Computed values

With r²SCAN+rVV10, with independent particles, we obtain for tetragonal In5Bi2Te (space group I4/mcm, #140) a film's extinction coefficient k at 193 nm of 1.92 and a film's refractive index n at 193 nm of 0.47.